Simulation summary

When a C atom (in C4H10AlO; bonded to 3 H and Al) of the adsorbed product of the step AlMe2(OiPr) → AlMe(OiPr)* + Me* on clean TiN(100) (surface concentration Γ = 0.86 nm⁻²) is calculated with r2SCAN ΔSCF on r2SCAN+rVV10 geometries (remark: not checked against measurements; the program warned about the relaxation's electronic state; the product may have lower forms), the initial-state part of the C 1s shift (relative to C bonded to 3 H and Al in gaseous AlMe2(OiPr), after adding the adsorbate-free surface's work function) is 0.07 eV.
We ran DFT (r2SCAN) on the F–N complex (FO–NO) in rutile SnO2 (charge 0, C2v symmetry, atom: the defect's F, with 3 Sn as neighbours) and found that its single-atom (Einstein) wavenumber (stiffest axis, with all other atoms held) is 438 cm-1, its single-atom (Einstein) wavenumber (middle axis, with all other atoms held) is 272 cm-1 and its single-atom (Einstein) wavenumber (softest axis, with all other atoms held) is 195 cm-1.
When the aqueous cleavage of the Si-O bond of Si(OH)2F-OH by HF2⁻ with NH4⁺ (3 additional explicit water molecules, 1 M preassociated etchant, associative pathway) is calculated with ωB97M-V/C-PCM//B3LYP-D4 (remark: this method missed its lab check), the Gibbs energy barrier at 25 °C (largest rise from the reactants or any minimum reached first) is 30.2 kJ/mol and the log10 of the Eyring rate per bond in s⁻¹ (25 °C, 1 mol/L of preassociated etchant) is 7.5.
We ran DFT (r2SCAN) on AlSb (F-43m) with Si replacing 3.12% of the Al atoms (5.4×10²⁰ cm⁻³) (periodic impurity array (q = 0), undoped r2SCAN+rVV10 latt. params., w/o SOC) (remark: not checked against measurements; its carriers are neither clearly free nor bound) and found that its shift of the valence band edge on doping (aligned at the host's cores) is -0.023 eV, its spectral weight kept by the valence band edge is 100 % and its share of the valence band edge on Si is 0.4 %.